Relaxed structures from a DFT study of Fe on Al's site at the Al core of the 90° Shockley partial in AlAs (F-43m)

They can include metastable forms and reference structures, such as a clean host or a free molecule. Learned potentials proposed many of the starting structures, and made any amorphous part.

The defect in the dipole's cell (Al287As288Fe, charge +3, net moment 4 μB), relaxed in r2SCAN:
576
Lattice="19.6482 -19.728 0.0167 22.0094 19.728 -0.0284 0 0 16.0645" pbc="T T T"
As 15.686 -13.566 0.015
As 22.644 -13.547 0.01
Al 18.009 -12.735 0.015
Al 24.927 -12.685 0.013
As 10.991 -10.289 0.025
As 17.979 -10.272 0.014
As 24.903 -10.24 0.01
Al 13.323 -9.445 0.014
Al 20.299 -9.446 0.011
Al 27.208 -9.429 0.01
As 13.36 -6.962 0.007
As 20.337 -6.984 0.011
As 27.23 -6.98 0.011
Al 15.711 -6.16 0.011
Al 22.656 -6.153 0.008
Al 29.542 -6.197 0.028
Al 8.674 -6.109 0.012
As 36.297 -3.792 -0.006
As 15.817 -3.694 0.015
As 22.78 -3.69 0.004
As 29.609 -3.733 0.021
As 8.67 -3.606 0
Al 3.859 -2.87 0.004
Al 18.181 -2.879 0.009
Al 25.104 -2.856 -0.003
As 3.546 -0.409 0.023
As 18.458 -0.425 0.026
Al 20.813 0.423 0.001
Al 8.202 0.624 0.045
As 35.486 2.826 0.011
As 21.143 2.871 0.001
Al 16.552 3.684 -0.002
Al 23.487 3.715 -0.003
Al 37.812 3.702 -0.012
Al 9.859 3.875 0.008
As 16.686 6.138 0.008
As 30.644 6.105 0.04
As 23.616 6.174 0.002
Al 32.987 6.949 0.006
Al 12.162 7.021 -0.008
Al 18.999 6.971 0.002
Al 25.953 6.991 0.007
As 19.05 9.43 0.009
As 12.161 9.45 -0.001
As 26.008 9.462 0.002
Al 14.465 10.235 0.034
Al 21.356 10.271 -0.001
Al 28.341 10.286 0.013
As 21.337 12.737 -0.007
As 28.35 12.773 -0.006
Al 16.735 13.489 0
Al 23.647 13.564 -0.012
Al 18.907 16.829 -0.022
Al 30.626 3.624 0.1
As 14.441 12.677 0.079
Al 31.931 -3.012 0.234
As 32.49 -0.605 0.747
As 34.795 -0.617 1.749
As 28.838 -0.467 1.942
Al 24.326 0.431 1.937
As 17.002 -16.848 2.012
Al 19.311 -16.012 2.015
As 19.184 -13.558 2.018
As 26.079 -13.501 2.017
Al 14.479 -12.776 2.024
Al 21.487 -12.726 2.018
As 14.477 -10.293 2.023
As 21.454 -10.271 2.016
As 28.34 -10.244 2.018
Al 16.811 -9.457 2.023
Al 30.657 -9.497 2.018
Al 9.825 -9.438 2.033
Al 23.757 -9.436 2.018
As 30.649 -7.069 2.021
As 16.852 -6.983 2.028
As 23.788 -6.981 2.014
As 9.847 -6.942 2.024
Al 19.19 -6.163 2.02
Al 26.096 -6.168 2.013
Al 12.187 -6.1 2.001
As 5.085 -3.666 2.016
As 19.31 -3.699 2.023
As 26.191 -3.709 2.004
As 12.233 -3.605 1.976
Al 35.164 -3.048 2.019
Al 7.431 -2.867 2.02
Al 14.633 -2.854 2.006
Al 21.652 -2.862 2.007
Al 28.5 -2.925 2.019
As 7.148 -0.386 2.014
As 14.855 -0.394 1.983
As 21.959 -0.409 1.99
Al 17.275 0.417 2.001
Al 39.367 0.432 1.962
Al 4.675 0.485 2.007
Fe 10.02 0.513 1.97
As 4.259 2.905 2.005
As 10.851 2.858 1.965
As 17.662 2.854 2.003
As 24.658 2.878 1.992
Al 34.201 3.573 2.022
Al 13.114 3.737 1.998
Al 19.997 3.694 2.001
Al 27.036 3.676 2.003
Al 6.513 3.792 1.997
As 27.123 6.145 2.009
As 34.15 6.068 2.005
As 13.251 6.181 2.006
As 20.137 6.152 2.009
Al 15.564 6.967 2.016
Al 22.458 6.993 2.007
Al 8.72 7.055 1.996
As 15.601 9.414 2.034
As 29.509 9.433 2.022
As 22.515 9.458 2.007
Al 17.901 10.245 2.016
Al 24.837 10.284 2.006
As 17.878 12.702 2.017
As 24.83 12.756 1.997
Al 20.171 13.545 2.002
Al 27.154 13.581 1.999
As 20.069 16.008 1.985
Al 22.359 16.849 1.979
As 22.062 19.309 1.967
Al 32.943 -6.296 2.128
Al 29.474 6.945 2.05
As 31.761 2.779 2.156
As 32.901 -3.862 2.272
Al 31.074 0.411 2.476
As 38.156 -0.423 3.913
As 11.279 -0.338 3.914
Al 27.679 0.417 3.897
Al 35.764 0.414 3.884
Al 9.893 3.846 3.949
As 20.47 -16.852 4.021
Al 22.754 -16.003 4.034
As 15.684 -13.575 4.025
As 22.637 -13.554 4.027
Al 18.008 -12.743 4.024
Al 24.924 -12.713 4.03
As 10.99 -10.299 4.037
As 17.982 -10.281 4.024
As 24.887 -10.27 4.026
Al 20.301 -9.453 4.024
Al 27.185 -9.463 4.024
Al 13.316 -9.435 4.027
As 20.341 -6.992 4.021
As 27.185 -7.031 4.023
As 13.342 -6.942 4.02
Al 29.504 -6.324 4.028
Al 22.656 -6.157 4.019
Al 8.672 -6.103 4.036
Al 15.693 -6.132 4.03
As 29.493 -3.908 4.011
As 36.305 -3.769 4.047
As 15.775 -3.654 4.039
As 22.775 -3.698 4.011
As 8.68 -3.594 4.036
Al 3.841 -2.879 4.016
Al 18.154 -2.862 4.022
Al 25.094 -2.871 4.007
Al 11.081 -2.815 4.024
As 3.552 -0.416 3.986
As 18.403 -0.406 4.022
As 25.368 -0.415 3.975
Al 1.19 0.43 3.986
Al 20.8 0.423 3.997
Al 13.775 0.473 4.001
Al 8.084 0.629 4.007
As 28.193 2.838 4.032
As 14.238 2.891 3.994
As 21.143 2.869 4.001
As 35.466 2.853 4.008
As 7.623 3.009 4.033
Al 16.568 3.696 4.013
Al 23.49 3.704 3.998
Al 37.81 3.693 3.985
As 16.689 6.149 4.024
As 23.617 6.167 4.008
As 9.856 6.27 4.013
Al 32.986 6.937 4.02
Al 12.158 7.039 4.011
Al 19.003 6.973 4.017
Al 25.953 6.985 4.013
As 19.05 9.43 4.02
As 12.154 9.469 4.021
As 26.007 9.458 4.012
Al 14.472 10.219 4.049
Al 21.355 10.27 4.015
Al 28.339 10.283 4.023
As 21.333 12.733 4.008
As 28.348 12.772 4.009
Al 16.736 13.503 4.032
Al 23.641 13.558 4.003
As 23.542 16.023 3.987
Al 18.906 16.85 3.983
As 30.638 6.098 4.082
As 14.459 12.652 4.093
Al 30.611 3.617 4.152
Al 31.706 -3.036 4.274
As 31.181 -0.619 4.807
As 28.863 -0.612 5.778
As 34.827 -0.48 5.925
Al 39.342 0.42 5.93
As 16.979 -16.857 6.023
Al 19.295 -16.025 6.028
As 19.173 -13.568 6.034
As 26.072 -13.513 6.043
Al 14.516 -12.74 6.036
Al 21.478 -12.735 6.036
As 14.495 -10.269 6.029
As 21.445 -10.279 6.034
As 28.338 -10.239 6.034
Al 30.653 -9.48 6.049
Al 9.824 -9.45 6.047
Al 16.825 -9.448 6.029
Al 23.748 -9.445 6.032
As 9.839 -6.955 6.045
As 16.865 -6.981 6.021
As 23.773 -6.994 6.03
Al 19.199 -6.159 6.024
Al 26.081 -6.195 6.031
Al 12.181 -6.114 6.04
As 5.04 -3.697 6.027
As 19.32 -3.698 6.014
As 26.152 -3.746 6.025
Al 28.465 -3.031 6.008
Al 7.361 -2.865 6.019
Al 21.658 -2.861 6.016
Al 35.143 -2.943 6.038
As 7.019 -0.392 5.974
As 21.95 -0.408 5.998
Al 4.642 0.442 5.992
Al 17.254 0.432 6.038
Al 24.293 0.443 5.991
As 4.245 2.879 6.02
As 17.691 2.865 6.015
As 24.637 2.887 6.013
As 10.965 3.025 6.021
Al 20.021 3.696 6.012
Al 27.002 3.696 6.016
Al 13.279 3.805 6.033
As 34.198 6.147 6.027
As 13.285 6.233 6.021
As 20.148 6.157 6.022
As 27.111 6.158 6.027
Al 15.599 6.999 6.041
Al 22.467 6.988 6.018
Al 8.707 7.057 6.015
As 29.501 9.44 6.038
As 22.514 9.452 6.021
Al 17.917 10.25 6.031
Al 24.834 10.271 6.021
As 17.893 12.699 6.029
As 24.814 12.74 6.013
Al 20.177 13.558 6.015
Al 27.134 13.558 6.014
As 20.07 16.021 5.995
Al 22.361 16.856 5.993
As 22.065 19.317 5.957
As 30.648 -7.047 6.056
Al 32.954 -6.288 6.113
As 12.226 -3.614 6.056
Al 14.622 -2.809 6.061
As 14.803 -0.336 6.108
Al 10.974 0.625 6.08
Al 34.281 3.684 6.052
Al 6.493 3.775 6.054
Al 29.459 6.961 6.066
As 15.614 9.439 6.058
As 32.921 -3.849 6.199
As 31.943 2.83 6.175
Al 32.605 0.454 6.487
As 25.513 -0.405 7.944
Al 27.91 0.424 7.911
Al 35.99 0.394 7.885
As 20.458 -16.858 8.035
Al 22.743 -16.013 8.042
As 15.687 -13.57 8.046
As 22.639 -13.557 8.041
Al 18.01 -12.739 8.044
Al 24.92 -12.689 8.04
As 17.981 -10.276 8.04
As 24.901 -10.242 8.039
Al 13.324 -9.455 8.041
Al 20.299 -9.446 8.04
Al 27.203 -9.422 8.038
As 13.366 -6.975 8.026
As 20.338 -6.983 8.036
As 27.229 -6.974 8.042
Al 15.713 -6.16 8.029
Al 22.655 -6.148 8.035
As 36.301 -3.788 8.027
As 15.831 -3.693 8.014
As 22.78 -3.685 8.027
Al 3.844 -2.873 8.041
Al 10.869 -2.899 8.009
Al 18.192 -2.869 8.025
Al 25.103 -2.852 8.024
As 10.168 -0.502 8.014
As 3.567 -0.409 8.032
As 18.481 -0.418 7.993
As 38.309 -0.431 7.974
Al 1.184 0.423 8.01
Al 20.827 0.427 7.998
As 35.487 2.824 8.042
As 7.636 2.91 8.034
As 21.153 2.875 8.023
As 28.22 2.86 8.004
As 14.398 3.037 8.043
Al 23.492 3.712 8.024
Al 37.814 3.698 8.018
Al 16.686 3.778 8.04
Al 9.869 3.851 8.038
As 16.749 6.214 8.047
As 23.614 6.17 8.031
As 9.85 6.271 8.017
Al 32.985 6.945 8.039
Al 12.162 7.033 8.034
Al 19.049 7.014 8.037
Al 25.948 6.978 8.038
As 25.992 9.443 8.034
As 12.159 9.46 8.033
As 19.071 9.464 8.042
Al 21.373 10.288 8.031
Al 28.321 10.253 8.046
As 21.34 12.75 8.026
As 28.301 12.724 8.03
Al 16.738 13.494 8.032
Al 23.647 13.567 8.022
As 23.544 16.032 8.008
Al 18.913 16.832 8.01
As 10.989 -10.294 8.059
Al 8.613 -6.178 8.052
Al 29.543 -6.198 8.058
As 8.533 -3.711 8.05
As 29.61 -3.733 8.053
Al 7.924 0.463 8.077
Al 30.623 3.622 8.131
As 30.641 6.103 8.072
Al 14.467 10.242 8.068
As 14.443 12.683 8.112
Al 31.932 -3.012 8.266
Al 13.931 0.651 8.271
As 32.491 -0.605 8.78
Al 11.648 0.683 9.515
As 34.799 -0.616 9.78
As 12.275 -3.615 9.949
As 17.001 -16.849 10.045
Al 19.309 -16.015 10.048
As 19.182 -13.56 10.05
As 26.066 -13.51 10.038
Al 21.485 -12.727 10.048
As 21.452 -10.27 10.046
As 28.333 -10.234 10.043
Al 16.814 -9.462 10.049
Al 23.753 -9.43 10.045
As 16.858 -6.99 10.044
As 23.785 -6.975 10.043
Al 19.193 -6.161 10.044
Al 26.093 -6.162 10.044
Al 12.199 -6.112 10.013
As 19.321 -3.696 10.039
As 26.187 -3.703 10.035
Al 21.659 -2.856 10.033
Al 28.498 -2.923 10.05
Al 14.706 -2.848 10.019
As 28.83 -0.465 9.972
As 21.968 -0.402 10.003
Al 24.331 0.434 9.962
Al 39.383 0.432 9.996
As 4.232 2.874 10.035
As 17.739 2.87 10.047
As 24.66 2.881 10.025
As 10.975 2.997 10.004
Al 20.048 3.709 10.045
Al 27.036 3.677 10.036
Al 6.476 3.778 10.003
Al 13.245 3.851 10.022
As 27.123 6.145 10.043
As 34.149 6.066 10.038
As 20.164 6.166 10.045
Al 22.476 7 10.043
Al 8.698 7.067 10.013
As 22.519 9.462 10.042
Al 24.837 10.281 10.042
As 24.818 12.748 10.034
Al 20.179 13.557 10.037
Al 27.138 13.568 10.039
As 20.073 16.018 10.022
Al 22.363 16.855 10.018
As 22.087 19.316 10.005
Al 14.48 -12.782 10.055
As 14.48 -10.3 10.051
Al 30.653 -9.492 10.053
Al 9.827 -9.439 10.069
As 30.648 -7.065 10.054
As 9.849 -6.942 10.055
As 5.048 -3.689 10.059
Al 35.166 -3.046 10.052
Al 7.37 -2.848 10.085
As 15.196 -0.432 10.069
Al 4.647 0.436 10.08
Al 17.489 0.416 10.056
Al 34.201 3.571 10.054
As 13.299 6.272 10.051
Al 29.474 6.943 10.085
Al 15.613 7.017 10.055
As 29.509 9.431 10.056
As 15.621 9.454 10.071
Al 17.92 10.269 10.052
As 17.887 12.721 10.052
Al 32.944 -6.293 10.162
As 7.025 -0.381 10.178
As 31.759 2.779 10.188
As 32.902 -3.859 10.305
Al 31.07 0.411 10.506
As 11.691 -0.39 11.774
As 38.161 -0.421 11.943
Al 27.674 0.418 11.931
Al 35.767 0.415 11.915
Al 24.915 -12.704 12.048
As 13.354 -6.951 12.038
As 29.491 -3.905 12.042
As 22.771 -3.692 12.045
Al 25.091 -2.867 12.041
Al 11.18 -2.812 11.994
As 25.36 -0.411 12.011
Al 1.19 0.43 12.048
Al 14.043 0.413 12.041
As 14.288 2.876 12.013
As 35.467 2.854 12.041
As 7.595 3.028 12.029
Al 16.6 3.699 12.042
Al 23.507 3.711 12.042
Al 37.811 3.694 12.02
Al 9.861 3.876 11.991
As 23.628 6.174 12.048
As 9.851 6.295 12.012
Al 25.963 6.994 12.05
Al 12.157 7.059 12.049
As 26.017 9.468 12.048
As 21.335 12.736 12.045
As 28.367 12.79 12.041
Al 23.642 13.56 12.041
As 23.54 16.024 12.03
Al 18.907 16.853 12.019
As 20.462 -16.852 12.059
Al 22.747 -16.007 12.059
As 15.685 -13.573 12.059
As 22.633 -13.556 12.059
Al 18.009 -12.741 12.057
As 10.992 -10.299 12.071
As 17.981 -10.278 12.057
As 24.882 -10.262 12.052
Al 27.181 -9.457 12.053
Al 13.321 -9.44 12.054
Al 20.3 -9.449 12.055
As 20.338 -6.987 12.053
As 27.183 -7.025 12.054
Al 29.502 -6.321 12.062
Al 15.709 -6.156 12.054
Al 22.654 -6.153 12.052
Al 8.692 -6.066 12.063
As 36.306 -3.765 12.082
As 15.82 -3.687 12.051
As 8.729 -3.541 12.056
Al 3.837 -2.876 12.063
Al 18.191 -2.867 12.051
As 3.547 -0.414 12.087
As 18.532 -0.418 12.094
Al 20.881 0.424 12.053
As 28.191 2.84 12.067
As 21.169 2.876 12.054
As 30.638 6.099 12.117
As 16.71 6.153 12.058
Al 32.986 6.937 12.053
Al 19.018 6.98 12.051
As 19.057 9.435 12.054
As 12.153 9.485 12.059
Al 14.473 10.228 12.086
Al 21.361 10.274 12.05
Al 28.35 10.297 12.056
As 14.46 12.659 12.129
Al 16.738 13.507 12.068
Al 8.038 0.65 12.187
Al 30.61 3.617 12.185
Al 31.704 -3.035 12.306
As 31.177 -0.618 12.838
Al 10.569 0.673 13.63
As 28.86 -0.612 13.811
As 12.283 -3.63 14.049
Al 28.462 -3.031 14.041
As 34.824 -0.479 13.954
Al 24.306 0.443 14.045
Al 39.332 0.423 13.968
As 10.902 3.045 14.009
Al 6.482 3.82 14.043
Al 13.222 3.766 14.011
As 13.274 6.204 14.043
Al 8.71 7.066 14.031
As 24.83 12.752 14.047
Al 20.174 13.553 14.05
Al 27.154 13.578 14.046
As 20.066 16.018 14.031
Al 22.356 16.855 14.032
As 22.049 19.315 14.003
As 16.979 -16.854 14.06
Al 19.295 -16.02 14.065
As 19.173 -13.563 14.069
As 26.067 -13.479 14.064
Al 14.516 -12.736 14.07
Al 21.479 -12.731 14.067
As 14.493 -10.264 14.065
As 21.444 -10.275 14.067
As 28.338 -10.231 14.061
Al 30.653 -9.474 14.086
Al 9.83 -9.436 14.078
Al 16.826 -9.448 14.066
Al 23.748 -9.444 14.065
As 16.865 -6.982 14.064
As 23.771 -6.993 14.063
As 30.647 -7.042 14.091
As 9.856 -6.937 14.067
Al 32.953 -6.285 14.148
Al 19.199 -6.161 14.064
Al 26.08 -6.196 14.066
Al 12.205 -6.118 14.06
As 5.082 -3.675 14.06
As 19.322 -3.7 14.063
As 26.149 -3.747 14.059
Al 14.678 -2.859 14.067
Al 21.661 -2.862 14.06
Al 35.141 -2.942 14.071
Al 7.417 -2.843 14.063
As 14.965 -0.406 14.133
As 21.97 -0.41 14.074
Al 17.353 0.416 14.087
Al 4.659 0.456 14.095
As 4.248 2.889 14.05
As 17.683 2.859 14.062
As 24.645 2.889 14.058
Al 20.016 3.697 14.057
Al 27.008 3.701 14.054
Al 34.281 3.686 14.084
As 34.199 6.148 14.059
As 20.147 6.156 14.061
As 27.116 6.164 14.064
Al 15.584 6.983 14.064
Al 22.467 6.992 14.056
Al 29.463 6.97 14.102
As 15.609 9.426 14.09
As 22.519 9.456 14.057
As 29.508 9.452 14.071
Al 17.912 10.241 14.063
Al 24.841 10.281 14.055
As 17.89 12.691 14.064
As 32.92 -3.847 14.232
As 7.063 -0.379 14.177
As 31.943 2.831 14.207
Al 32.602 0.454 14.517
As 11.081 -0.271 15.895
Al 27.916 0.423 15.949
Al 35.982 0.395 15.918
Al 11.038 -2.774 16.015
As 25.523 -0.409 15.99
As 38.296 -0.434 16.006
As 28.225 2.86 16.039
As 7.612 2.991 16.035
As 9.85 6.291 16.038
As 23.555 16.032 16.038
As 20.469 -16.849 16.071
Al 22.756 -15.999 16.072
Al 1.164 0.43 16.053
Al 13.688 0.487 16.05
As 14.212 2.893 16.054
